DFT results

the Bethe-Salpeter equation (on r²SCAN's bands) run on rhombohedral ordered PbHf0.5Ti0.5O3 [R3m] finished: lowest singlet exciton binding energy from the Bethe–Salpeter equation = 0.255 eV
r²SCAN+D3 run on orthorhombic BaLaO2Br [Cmcm] finished: formation enthalpy = -3.19 eV atom⁻¹
r²SCAN+rVV10 run on CsPb2BrF4 [P4/mmm] finished: magnetic moment = 0.00 μ_B/atom
DFT-PBE run on HoPd2Ge2 [I4/mmm] finished: density ρ = 9.41 g cm⁻³, decomposition energy (negative if stable) = 3 meV per atom, density of states at the Fermi energy = 0.50 per eV per atom
DFT-HSE06 run on cubic Ba2LaPuO6 [Fm-3m] finished: calculated smallest direct band-gap energy E_g,dir = 3.30 eV
DFT-HSE06 run on orthorhombic ordered LiBa0.5Sr0.5I3 [Amm2] finished: calculated smallest direct band-gap energy E_g,dir = 4.39 eV
r²SCAN+U run on orthorhombic FeOCl [Pmn21] finished: density ρ = 3.07 g cm⁻³, decomposition energy (negative if stable) = 68 meV per atom; vs experiment: FeOCl (Pmmn): density 3.606 g/cm³ (single crystal, X-ray density)
PBEsol+U+V (U and V by linear response) run on monoclinic Fe2P2O7 [C2/m] finished: band gap calculated with PBEsol+U+V = 4.61 eV
DFT-r2SCAN run on rhombohedral YTaNb3N5 [R-3m] finished: bulk modulus B = 300 GPa
DFT-r2SCAN run on triclinic La2CrReO8 [P-1] finished: formation enthalpy = -2.68 eV atom⁻¹
DFT-r2SCAN run on Ba2InTaO6 [Fm-3m] finished: calculated band gap = 4.79 eV
DFT-HSE06 run on tetragonal KLiUF8 [I-4] finished: calculated smallest direct band-gap energy E_g,dir = 4.68 eV, density ρ = 4.19 g cm⁻³